We ran harmonic transition-state theory on rev-vdW-DF2 on MoHF5* → MoF5* + H* on Mo(110) (remark: this method missed its lab check on barriers; the barrier may be too low, as DFT didn't follow the whole path) and found that its log10 of the forward rate coefficient in s⁻¹ at 200 °C is 7.6, its log10 of the forward rate coefficient in s⁻¹ at 300 °C is 8.6, its log10 of the forward rate coefficient in s⁻¹ at 400 °C is 9.3 and its 300 °C reverse rate constant per site at unit coverages, log10(k/s⁻¹) is 0.9.